Simulation summary

We ran HSE06 on trigonal Al2C in #164 (remark: doubtful: it includes the strain energy of another functional's geometry) and found that its formation energy is -0.06 eV per atom.
In the lab, GeO (phase not stated) shows a formation enthalpy of -261.9 kJ/mol (298.15 K, brown form). We ran LDA on orthorhombic GeO in #31 (remark: doubtful: it includes the strain energy of another functional's geometry) and found that its formation energy is -1.37 eV per atom.